Simulation summary

## Re₂S₅TeW (space group P3m1), cell parameters taken from WTa₂S₅Te
r²SCAN+D3(BJ) results
lowest optical phonon at the zone centre (negative if imaginary): 17.71 cm⁻¹

## C₈Ge₃Si₅ (space group P3m1)
DFT (r2SCAN) results
remark: without LO-TO splitting
highest zone-center phonon frequency: 931 cm⁻¹

## Pb₆PdPtSr₂ (space group Amm2), cell parameters taken from Sr₂PdPtSn₆
PET-OMAD-S (machine-learned potential) results
lowest optical phonon at the zone centre (negative if imaginary): -29.45 cm⁻¹

## gray tin (elemental tin)
WC results
density of states within about 0.2 eV of the Fermi level: 0.067 states/eV per atom

## NbNiRuW (space group P1̄)
DFT (r2SCAN) results
lattice constant a: 3.853 Å
lattice constant b: 3.922 Å
lattice constant c: 3.796 Å
density: 12.64 g/cm³
mean distance to the nearest neighbour: 2.704 Å
mean distance from Nb to its 12 nearest neighbours: 2.728 Å

## Cu₅Ni (space group P2/m)
PET-OMat-S (machine-learned potential) results
remark: without LO-TO splitting
highest zone-center phonon frequency: 259 cm⁻¹

## MgPt₂Zn₃ (space group P6/mmm)
PET-OMat-S (machine-learned potential) results
lowest optical phonon at the zone centre (negative if imaginary): 29.52 cm⁻¹

## IrRbS₂ (space group R3m)
hybrid DFT (HSE06) results
calculated band gap: 2.32 eV

## Heusler HfCo2Sn (space group Fm-3m)
PBEsol+SOC results
density of states within about 0.2 eV of the Fermi level: 0.395 states/eV per atom
largest spin moment on one atom: 1.051 μB
largest orbital moment on one atom, in size: 0.064 μB

## magnesium fluosilicate (space group Fm3̄m)
DFT (r2SCAN) results
volume: 12.2 Å³ per atom

## SSe₄Sr₅ (space group I4/mmm), P = 1 GPa
hybrid DFT (HSE06) results
lattice constant a: 4.373 Å
lattice constant c: 30.89 Å
density: 4.420 g/cm³
mean distance to the nearest neighbour: 3.061 Å

## Ba₂PbS₂SrTe₂ (space group P2/m)
PET-MAD-S 1.6 (machine-learned potential) results
remark: doubtful: the cell and its end members may not have kept one structure
energy of mixing from Ba2SrPbTe4 and Ba2SrPbS4 in the P2/m structure: 79.16 meV/atom

## Cl₆Na₂PbSr (space group R3), +1.12% [112̄0]/[11̄00] shear strain
DD-RSH-CAM+SOC results
calculated smallest direct gap: 6.352 eV

## calcium difluoride (space group Fm3̄m)
HSE06+BSE results
binding energy of the lowest direct exciton: 1.317 eV
energy of the lowest bright exciton: 8.377 eV
refractive index at 589 nm with excitons: 1.573
measured: exciton binding energy = 1 eV (single crystal, from exciton peak to conduction band bottom, spectra accuracy about 0.6 eV, X-ray emission/quantum yield spectra), refractive index = 1.41 (fluorite, infrared window)

## AlGa₂PSb₂ (space group I4̄m2), cell parameters taken from Ga₂AlAsSb₂
hybrid DFT (HSE06) results
density of states within about 0.2 eV of the Fermi level: 0.355 states/eV per atom

## BaBr₂F₂Sr (space group P4mm)
MS1 results
formation energy: -3.22 eV per atom